Computed values

## monoclinic Pt2SSe2Te (Cm, no. 8)
rVV10 results
density of states within about 0.4 eV of the Fermi level: 0.289 states/eV per atom

## Sc4ZnS2 (P21/m)
HSE06 results
density of states within about 0.4 eV of the Fermi level: 0.484 states/eV per atom

## hexagonal Ti6RuAlC4 (titanium ruthenium aluminum carbide) (P-6m2, no. 187)
optB88-vdW results
density of states within about 0.4 eV of the Fermi level: 0.399 states/eV per atom

## Ga4AsPSb2 (P-1)
r2SCAN results
density of states within about 0.4 eV of the Fermi level: 0.398 states/eV per atom
energy of mixing from Ga2PSb and Ga2AsSb in the C2/m structure: 4.259 meV/atom

## triclinic BiLa6As3Te2 (P-1, no. 2)
HSE06 results
density of states within about 0.4 eV of the Fermi level: 0.313 states/eV per atom

## tetragonal PdAuSn4 intermetallic (P4/mmm, no. 123)
HSE06 results
density of states within about 0.4 eV of the Fermi level: 0.353 states/eV per atom

## Ca2IrRhGe4 (Amm2), Al substituting for Ge (next to 1 Ge, 2 Ir and 1 Rh), 1 in 16
HSE06 results
density of states within about 0.4 eV of the Fermi level: 0.323 states/eV per atom

## Y4Sn3Si5 (C2)
HSE06 results
density of states within about 0.4 eV of the Fermi level: 0.341 states/eV per atom